First-principles data

Formula & Case & Method & Remark & Complexation free energy at 25 °C (reactant complex minus separated reactants) [kJ/mol] & Free energy of the Si–F bond-forming transition state TS1 relative to the isolated reactants at 25 °C [kJ/mol] & G(first intermediate, adduct) − G(separated reactants) at 25 °C [kJ/mol] & Relative Gibbs energy of TS2 (2 H transfers, 25 °C, separated reactants = 0) [kJ/mol] & ΔG(separated reactants → adduct Int2) at 25 °C [kJ/mol] & Free energy of the third transition state (Si-N bond breaking) with respect to the isolated reactants at 25 °C [kJ/mol] \\
\hline
aqueous etch step in which HF₂⁻ breaks the Si-N bond of Si(NH₂)₂-NH in silicon nitride modeled as the ring cluster Si(NH₂)₂NH(SiH₂NH)₃ & associative pathway, 3 additional explicit waters, etchant concentration 1 mol/L & r2SCAN-D4/SMD//B3LYP-D4 & this method missed its lab check & 10.4 & 35.7 & -29.7 & 23.7 & 16.8 & 22.6 \\